Tl₂MgNiAl₁₀F₃₆ in No. 2, temperature: 300 by r2SCAN meta-GGA -> share of the heat-carrying phonons' scattering that is by four-phonon collisions at 300 K by the Boltzmann equation in r2SCAN 10.1 %, free path beyond which half of the heat is carried at 300 K by the Boltzmann equation in r2SCAN 2.6 nm
MnGe3O8 in Cmmm, temperature: 300 by r2SCAN meta-GGA -> share of the heat-carrying phonons' scattering that is by four-phonon collisions at 300 K by the Boltzmann equation in r2SCAN 2.6 %, free path beyond which half of the heat is carried at 300 K by the Boltzmann equation in r2SCAN 73.7 nm
Ge2Se in Cmmm, temperature: 300 by r2SCAN meta-GGA -> share of the heat-carrying phonons' scattering that is by four-phonon collisions at 300 K by the Boltzmann equation in r2SCAN 18.8 %, free path beyond which half of the heat is carried at 300 K by the Boltzmann equation in r2SCAN 44.2 nm
Pb7Mn2Si6O21 in R-3, temperature: 300 by r2SCAN meta-GGA -> share of the heat-carrying phonons' scattering that is by four-phonon collisions at 300 K by the Boltzmann equation in r2SCAN 17.4 %, free path beyond which half of the heat is carried at 300 K by the Boltzmann equation in r2SCAN 18.7 nm